DFT results

r2SCAN predicts that monoclinic RbV3O8 in #11 has a theoretical density of 3.66 g/cc, an E_compound − E_competing phases of -8 meV/atom and a cohesive energy per atom of 5.65 eV/atom.

r2SCAN+rVV10 predicts that trigonal Nb4In2C3 in #164 has a theoretical density of 8.09 g/cc, an E_compound − E_competing phases of 5 meV/atom, a cohesive energy per atom of 6.73 eV/atom and an electronic DOS g(EF) of 0.28 per eV per atom.

r2SCAN predicts that Zr3Ta2N6 in R-3m has a theoretical density of 8.90 g/cc, a cohesive energy per atom of 6.98 eV/atom and an electronic DOS g(EF) of 0.349 per eV per atom.

r2SCAN+U gives Ca6VMo5O24 in P-1 a theoretical density of 4.13 g/cc and an E_compound − E_competing phases of 34 meV/atom.

r2SCAN predicts that Li5V12O30 in P2/m has a theoretical density of 3.53 g/cc, an E_compound − E_competing phases of 29 meV/atom, a cohesive energy per atom of 5.72 eV/atom and an electronic DOS g(EF) of 0.12 per eV per atom.

r2SCAN predicts that monoclinic Ba3TeO6 (barium orthotellurate) in #14 has a theoretical density of 6.19 g/cc, an E_compound − E_competing phases of 16 meV/atom and a cohesive energy per atom of 5.02 eV/atom.

r2SCAN gives Rb3Ti8O17 in Cm a theoretical density of 4.11 g/cc, an E_compound − E_competing phases of -1 meV/atom and a cohesive energy per atom of 6.29 eV/atom.

r2SCAN predicts that hexagonal CsLaAu2Sb2 in #194 has a theoretical density of 7.83 g/cc, an E_compound − E_competing phases of -21 meV/atom, a cohesive energy per atom of 3.64 eV/atom and an electronic DOS g(EF) of 0.16 per eV per atom.

r2SCAN+rVV10 gives orthorhombic ordered Zr0.5Ti0.5Sn2 in #22 a theoretical density of 7.85 g/cc, an E_compound − E_competing phases of 39 meV/atom, a cohesive energy per atom of 4.48 eV/atom and an electronic DOS g(EF) of 0.37 per eV per atom.

r2SCAN gives beta-lithium orthotantalate in #15 a theoretical density of 5.93 g/cc, an E_compound − E_competing phases of -26 meV/atom and a cohesive energy per atom of 5.72 eV/atom.

r2SCAN predicts that Ba24Zr3RuO31S in Cm has a theoretical density of 5.48 g/cc and a cohesive energy per atom of 5.52 eV/atom.

r2SCAN+U predicts that rhombohedral CaNi4O8 in #166 has a theoretical density of 4.32 g/cc and an E_compound − E_competing phases of 24 meV/atom.